Simulation summary

- CuAu-I ordered InGaAs2 [P-4m2], +1.6% biaxial strain in the (001) plane: DFT (LDA) strain energy 3.625 meV per atom, mean in-plane normal stress in the tension-positive convention 1.431 GPa
- WCr2B3 [Amm2], +1% biaxial strain in the (001) plane: PET-OMat-S (machine-learned potential) strain energy 2.986 meV per atom, mean in-plane normal stress in the tension-positive convention 5.178 GPa
- trigonal NbSiC2 [P3m1, no. 156], biaxial ε∥ = +1%, (0001) plane: DFT (PBE) strain energy 2.560 meV per atom, mean in-plane normal stress in the tension-positive convention 3.780 GPa
- tetragonal Ga3Al5N8 [P-4, no. 81], biaxial ε∥ = -2.4%, (100) plane: PBE+D4 strain energy 11.21 meV per atom, mean in-plane normal stress in the tension-positive convention -7.165 GPa
- rhombohedral Si7C3 [R3m, no. 160], biaxial ε∥ = -1.5%, (0001) plane: BLYP (remark: doubtful) strain energy 4.366 meV per atom
- MoSi2C3 [P3m1], +1.5% biaxial strain in the (0001) plane: PET-OMat-S (machine-learned potential) strain energy 6.439 meV per atom, mean in-plane normal stress in the tension-positive convention 5.543 GPa
- Ru4GeSi3 [R3], +1.5% uniaxial strain along [0001]: MACE-MPA-0 (machine-learned potential) strain energy 2.788 meV per atom, tension-positive uniaxial stress 4.396 GPa
- Ag5HgSbO6 [P-31c], -2.4% biaxial strain in the (11-20) plane: DFT (PBE) strain energy 7.157 meV per atom, mean in-plane normal stress in the tension-positive convention -3.027 GPa
- orthorhombic Al3PAs2 [Imm2, no. 44], uniaxially strained by -1% along [100]: DFT (PBE) strain energy 0.821 meV per atom, tension-positive uniaxial stress -1.138 GPa
- monoclinic Mo4S4SeTe3 [Cm, no. 8], ε_biax = +1.6% in the (100) plane, all other strains zero: PBE+D3(BJ) strain energy 6.686 meV per atom, mean in-plane normal stress in the tension-positive convention 3.376 GPa
- monoclinic In2Cu2S3Se [C2, no. 5], biaxial ε∥ = -0.5%, (001) plane: PBE+D3 strain energy 0.386 meV per atom, mean in-plane normal stress in the tension-positive convention -0.453 GPa
- rhombohedral CaK2C2O6 [R-3m, no. 166], biaxial ε∥ = -3%, (0001) plane: MACE-MPA-0 (machine-learned potential) strain energy 11.35 meV per atom, mean in-plane normal stress in the tension-positive convention -4.188 GPa
- A15 PtMo3 [Pm-3n, no. 223], ε_biax = +2% in the (111) plane, all other strains zero: EAM (force field) strain energy 22.64 meV per atom, mean in-plane normal stress in the tension-positive convention 10.95 GPa
- trigonal Co9WTaTi [P3m1, no. 156], uniaxially strained by +1.2% along [0001]: PET-OMat-S (machine-learned potential) strain energy 2.169 meV per atom, tension-positive uniaxial stress 4.797 GPa
- tetragonal Nd2SbO2 [I4/mmm, no. 139], ε_biax = +2% in the (110) plane, all other strains zero: DFT (PBE) (remark: doubtful: the reference from which the result counts may be unsound) strain energy -47.10 meV per atom
- tetragonal CdAs2 (cadmium diarsenide) [I4_122, no. 98], biaxial ε∥ = +2%, (001) plane: PET-OMAD-S (machine-learned potential) strain energy 3.104 meV per atom, mean in-plane normal stress in the tension-positive convention 0.995 GPa
- Ag2CuSn [Pmm2], -1% biaxial strain in the (001) plane: DFT (LDA) strain energy 1.726 meV per atom, mean in-plane normal stress in the tension-positive convention -1.580 GPa
- orthorhombic TiSiO4 (titanium orthosilicate) [Cmmm, no. 65], biaxial ε∥ = -1.5%, (001) plane: DFT (LDA) strain energy 6.781 meV per atom, mean in-plane normal stress in the tension-positive convention -7.920 GPa
- half-Heusler NiMnSb [F-43m], -1.2% uniaxial strain along [001]: CHGNet 0.3.0 (machine-learned potential) strain energy 0.731 meV per atom, tension-positive uniaxial stress -1.131 GPa
- monoclinic SiGe [C2/m, no. 12], ε_biax = +1.5% in the (100) plane, all other strains zero: PET-OMat-S (machine-learned potential) strain energy 5.493 meV per atom, mean in-plane normal stress in the tension-positive convention 2.579 GPa
- monoclinic Sn5GeSi10 [P2, no. 3], biaxial ε∥ = -1%, (100) plane: DFT (LDA) strain energy 1.774 meV per atom, mean in-plane normal stress in the tension-positive convention -1.212 GPa
- CdMnTe2 [Cmmm], +2% biaxial strain in the (100) plane, other dimensions held: CHGNet 0.3.0 (machine-learned potential) strain energy 7.970 meV per atom, mean in-plane normal stress in the tension-positive convention 2.154 GPa
- trigonal ZrHfS3Se [P3m1, no. 156], uniaxially strained by +1% along [0001]: MACE-MPA-0+D3(BJ) (machine-learned potential) strain energy 0.290 meV per atom, tension-positive uniaxial stress 0.383 GPa
- TaW3C2N2 [Pmm2], +2% biaxial strain in the (001) plane: MACE-MPA-0 (machine-learned potential) strain energy 16.45 meV per atom, mean in-plane normal stress in the tension-positive convention 12.35 GPa